Simulation summary

## Fe5B3(112) surface [I4/mcm]
DFT-r2SCAN results
surface energy: 2.70 J/m²

## Na6OTe2 [P-3m1]
r2SCAN+rVV10 results
formation energy: -1.18 eV per atom

## Heusler Co2NbAl(211) surface
DFT-r2SCAN results
surface energy: 2.95 J/m²

## half-Heusler TiPdSn [F-43m]
DFT-r2SCAN results
magnetic moment: 0.00 μB per atom